Simulation summary

compound	symmetry	system	theory	remark	result	observed
B10 Ir2 Nb7	Cmmm	-	r2SCAN	-	shear modulus 154 GPa; Young's modulus 393 GPa	-
Al20 La4 Nb10 Pa1	I4/m	-	r2SCAN	-	mean energy of a set of vacancies 1.84 eV	-
FeNiP	P-62m	-	r2SCAN	-	volume 11 Å³ per atom	-
B1 Ni1 W1	Cmcm	nonmagnetic calculation	r2SCAN	-	energy of formation -0.3 eV per atom	-
HfZrOsAu2	I4mm	-	r2SCAN	the magnetic order is undecided	largest atomic moment 0.31 μB; magnetisation 0.02 T; size of the spin polarisation at Fermi level 25 %; lead of parallel spins over the best other order 1 meV per magnetic atom	-
MgSb2O6	P42/mnm	-	r2SCAN	-	net moment 0.0 μB per atom	-
B1 lanthanum monoarsenide	-	-	r2SCAN	-	bulk modulus 70 GPa	bulk modulus 92 GPa
Ti7Ge16WO48	P1	-	HSE06	the magnetic order is undecided	net moment 0.0 μB per atom	-